{"compound": "ZB Ga0.75Sc0.25N containing 12.5% indium (cation basis)", "system": "zero external stress, random alloy modelled by one Ga30Sc12In6N48 SQS", "method": "DFT-r2SCAN", "remark": "not checked against measurements", "relative energy with respect to the wurtzite phase [meV per formula unit]": 50.3}
{"compound": "non-defect O atom near the interface of a-InGaZnO4 with an a-SiO2 overlayer (interface model 2)", "system": "2.9 Å into the amorphous SiO2 from interface 1, total charge +1, reaction: O-H → H on another O, sought towards the channel's middle", "method": "DFT-r2SCAN", "remark": "one path at one site in one model; may include a change elsewhere in the stack; more than one step, with one saddle converged; not checked against measurements", "forward energy barrier [eV]": 0.50, "E_a,rev [eV]": 2.72}
{"compound": "near-interfacial (V_O + Cl) defect in the a-Al2O3/bixbyite In2O3(001) heterostructure", "system": "in bixbyite In2O3, 7.3 Å from interface 1", "method": "DFT-HSE06", "remark": "one site in one model; not checked against measurements", "ΔE_pass (vs. molecular Cl2, E_F at bixbyite In2O3 midgap, negative if exothermic) [eV]": -0.09, "passivation reaction energy (negative if exothermic) from HCl, releasing 1/2 H2 (Fermi level at mid-gap of bixbyite In2O3) [eV]": 0.89}
{"compound": "dissociative (e,2e) reaction of gas-phase SiH2(NH2)2 leading to neutral SiH(NH2)2 and the H⁺ ion", "method": "ωB97M-V//ωB97X-D3(BJ)", "remark": "not checked against measurements", "0 K thermochemical threshold energy [eV]": 17.44}
{"compound": "N at the asymmetric 31° grain boundary (-5 -3 4)/(-3 2 1) in θ-CuAl2", "system": "minimum-energy arrangement found, solute density 3.63 atoms nm⁻²", "method": "DFT-r2SCAN", "remark": "not checked against measurements; the solute changed the boundary's structure", "mean E_seg per solute atom (vs. most stable site in bulk CuAl2, negative = bound) [eV]": -0.35}
{"compound": "N2H4 on the α-cristobalite SiO2(101) facet with 4.9 Si–CH3 moieties per nm²", "system": "adsorbed without dissociation, 0.61/nm²", "method": "RPBE-D3//r2SCAN+rVV10", "remark": "not checked against measurements", "adsorption energy (negative if bound) [eV]": -0.39}
{"compound": "amorphous Ga-Zn oxide (Ga:Zn = 2:1)", "system": "O atom (bonded to 3 Ga; to 2 Ga without the defect; 3.22 Å from the defect) at interstitial H (charge -1; as H on metal; nearest metals Ga at 1.7 Å, Ga at 1.8 Å, Ga at 3.2 Å, Ga at 3.3 Å and Ga at 3.6 Å)", "method": "LAK on r2SCAN geometries", "remark": "such values missed their lab check; a learned potential made the glass; usually not the lowest form at this charge; includes a lasting rearrangement of the glass", "electric quadrupole coupling constant C_Q of the O-17 nucleus [MHz]": 5.15}
{"compound": "a-InGaZnO (In:Ga:Zn = 4:1:1)", "system": "In atom (bonded to 6 O; 3.89 Å from the defect) at an O vacancy (charge +2; the missing O was bonded to 2 In and 1 Ga; nearest metals In at 2.1 Å, In at 2.2 Å, Ga at 2.2 Å, In at 3.2 Å and In at 3.9 Å)", "method": "DFT-r2SCAN", "remark": "such values missed their lab check, which had only other elements; a learned potential made the glass", "indium-115 quadrupolar coupling C_Q [MHz]": -177, "η_Q": 0.87}
{"compound": "pristine TiN(100) against an amorphous SiO2 surface carrying 4.1 OH groups per nm²", "system": "initial uptake of bis(cyclopentadienyl)ruthenium after the inhibitor butylphosphonic acid (100 Pa; a full layer wherever it stays), precursor pressure of 10 Pa", "method": "transition-state theory on rev-vdW-DF2//r2SCAN+rVV10 (no better than guessing on published processes)", "remark": "this method missed its lab check on sticking probabilities; first steps on ideal surfaces, not a film's selectivity; one patch of a glass that a learned potential made; the slab has a lower form; this approach missed its lab check on selectivity; uptake on TiN(100) may be too low", "log₁₀ of the uptake selectivity ratio, TiN(100) over SiO2, at 150 °C": -79.2, "log₁₀ of the uptake selectivity ratio, TiN(100) over SiO2, at 250 °C": -63.9, "log₁₀ of the uptake selectivity ratio, TiN(100) over SiO2, at 350 °C": -53.4}
{"compound": "TS3 for Ge–Sn bond cleavage in Ge(OH)3-SnH3 (GeSn cluster model) by aqueous HF2⁻", "system": "3 further explicit waters, etchant at 1 mol/L, associative path; at this point: Ge-F forms and H transfer", "method": "ωB97M-V/SMD//B3LYP-D4", "intrinsic atomic orbital (IAO) charge on the Ge center [e]": 1.81, "IAO partial charge of the leaving tin atom [e]": -0.17, "Wiberg bond index of the forming Ge–F bond": 0.16}
{"compound": "amorphous Y2Si2O7", "system": "reaction Si-O + H2O → Si-OH + H-O of one molecule with one Si-O bond, at one 1.57 Å bond picked for a low transition state, with the attacked Si bonded to 4 O, and the leaving O to 1 Si and 1 Y at an angle of 139° to the bond", "method": "r2SCAN+rVV10", "remark": "barely checked against measurements; a learned potential made the glass; other bonds change too; probably about 0.2 eV too low, to judge by coupled cluster on molecules; the search is unsure in glasses with a metal; the highest of 2 saddles; the attacked bond doesn't fully break; includes a lasting rearrangement of the glass; a higher saddle may lie on the way", "relative TS energy ΔE_TS (w.r.t. the gas-phase reactant and guest-free glass) [eV]": -0.06}
{"compound": "CH3CCHC(CH2)O* → CH3CCHCCH2* + O* on Ni/Si-terminated NiSi(111)", "method": "optB88-vdW//rev-vdW-DF2", "remark": "the same calculation in rev-vdW-DF2 missed its lab check", "intrinsic activation energy of the surface step, from the adsorbed reactant [eV]": 1.05}
{"compound": "silicon (amorphous, hydrogenated, 10 at.% H, cell formula H12Si108)", "system": "one NH3 molecule, passing through the 17-membered silicon ring at one cell's bottleneck, centered 0.81 Å from the nearest atom of the glass before gas insertion, closest approach H to H 1.64 Å", "method": "transition-state theory on r2SCAN+rVV10", "remark": "not checked against measurements; a learned potential made the glass; may hold only below about 10^-5 Pa; for the intact gas, which may also react with the glass; uncertain by an order of magnitude or more; a real film may be far more permeable", "common logarithm of that cell's permeation coefficient in mol/(m s Pa) for a dilute gas at 25 °C": -35.4}
{"compound": "Sb_Zr defect 4.3 Å beneath the Si-terminated (021) surface of ZrSi2", "system": "axes c < a < b", "method": "rev-vdW-DF2", "remark": "this method missed its lab check on pure metals; reference state: metastable, as a structure with a displaced host atom lies lower", "E_seg (vs. equivalent site 4.6 Å deep, negative when this site is preferred) [eV]": 0.22}
{"compound": "gaseous In(OAc)⁺", "system": "doublet, cation of: (acetato)indium", "method": "ωB97X-D3(BJ)", "zero-point energy correction [eV]": 1.385, "smallest harmonic wavenumber [cm-1]": 22, "highest harmonic vibrational frequency [cm-1]": 3218}
{"compound": "gas-phase dissociative electron attachment e⁻ + AlCpH → AlH + Cp⁻", "method": "CCSD(T)//ωB97X-D3(BJ)", "remark": "not checked against measurements", "0 K thermochemical threshold energy [eV]": 0.27}
{"compound": "silylation channel of the gas-phase Pt(CH3)2(CO)2 + SiH4 reaction leading to Pt(SiH3)(CH3)(CO)2 + CH4", "method": "transition-state theory with Eckart tunneling on PW6B95-D3(BJ)//ωB97X-D3(BJ)", "remark": "not checked against measurements", "decadic logarithm of the reaction rate constant in cm³ per molecule per second at 100 °C in the high-pressure limit": -27.8, "decadic logarithm of the reaction rate constant in cm³ per molecule per second at 200 °C in the high-pressure limit": -24.8, "decadic logarithm of the reaction rate constant in cm³ per molecule per second at 300 °C in the high-pressure limit": -22.8, "decadic logarithm of the reaction rate constant in cm³ per molecule per second at 400 °C in the high-pressure limit": -21.4}
{"compound": "fluorinated hexagonal La2O3(0001), with 15.0 F per nm²", "system": "surface F atom (bonded to 2 La; 0.1 Å below the surface's top heavy atom; one of 3 alike)", "method": "PBEsol ΔSCF on r2SCAN+rVV10 geometries", "remark": "its lab check passed, but had no case like this; one of several forms of this termination; the surface is metastable, as it has a lower form; a little less sure, as it converged slowly", "F 1s core ionization energy (vacuum-level reference, calibrated using one measured peak) [eV]": 689.51}
{"compound": "N4 Si3", "system": "recoil event initiated on the nitrogen sublattice, β-Si3N4 type, PKA site: off 3-fold axes, CN = 3 (Si), cell: 182 atoms, 0 K, PKA direction: [0.1 -0.05 -0.05 1], angle to a PKA→neighbor bond vector = 38°, impact parameter b = 1.1 Å for Si at 1.4 Å along the recoil direction, E_PKA = 20.6 eV, one trajectory", "method": "r2SCAN molecular dynamics", "excess potential energy over the defect-free crystal at t = 27.45 fs [eV]": 15.41, "excess potential energy over the defect-free crystal at t = 40.28 fs [eV]": 17.85, "excess potential energy over the defect-free crystal at t = 57.82 fs [eV]": 17.01, "excess potential energy over the defect-free crystal at t = 89.27 fs [eV]": 16.22, "excess potential energy over the defect-free crystal at t = 131.37 fs [eV]": 14.75, "excess potential energy over the defect-free crystal at t = 194.53 fs [eV]": 14.33}
{"compound": "clean wurtzite ZnO(10-10) surface", "system": "reaction ZnCl2(THF)2* + 2 H* (on O) → Zn vacancy holding 2 H + ZnCl2(THF)2(g) at a top Zn atom (originally bonded to 3 O), surface area of 1.34 nm² per cell", "method": "HSE06-D3(BJ)//r2SCAN+rVV10", "remark": "not checked against measurements; a state may be metastable", "desorption energy of the etching product [eV]": 3.25}
{"compound": "polar orthorhombic (Pca21) Hf0.5Zr0.5O2 with Gd on 6.25% of the cation sites and compensating vacancies on 1.56% of the O sites", "system": "(001) film at +1% biaxial strain, one quasi-random Hf15Zr15Gd2O63 cell", "method": "DFT-PBEsol", "remark": "not checked against measurements", "cell parameter a [Å]": 5.312, "b-axis length [Å]": 5.103, "cell parameter c [Å]": 5.056}
{"compound": "gaseous CF3CH2CHF2", "system": "name: 1,1,1,3,3-pentafluoropropane", "method": "ωB97M-V//ωB97X-D3(BJ)", "remark": "not checked against measurements; the ion is at best metastable", "adiabatic electron affinity (rearranged anion) [eV]": -0.42, "vertical detachment energy of the rearranged anion [eV]": 2.04}
{"compound": "interstitially incorporated Mo in amorphous Zr2Al2O7", "system": "average of the lowest-energy sites of the cells", "method": "PBEsol on r2SCAN geometries", "remark": "not checked against measurements; a learned potential made the glass", "(6+/5+) CTL above the VBM [eV]": 0.49, "(5+/4+) CTL above the VBM [eV]": 1.08, "(4+/3+) CTL above the VBM [eV]": 1.81, "(3+/2+) CTL above the VBM [eV]": 2.21, "(2+/+) CTL above the VBM [eV]": 2.59, "(+/0) CTL above the VBM [eV]": 2.81}
{"compound": "gaseous Ta(SiCl3)Cl3", "system": "name: trichloro(trichlorosilyl)tantalum", "method": "ωB97M-V//ωB97X-D3(BJ)", "remark": "not checked against measurements", "adiabatic ionization energy (AIE) including structural rearrangement of the cation [eV]": 7.34}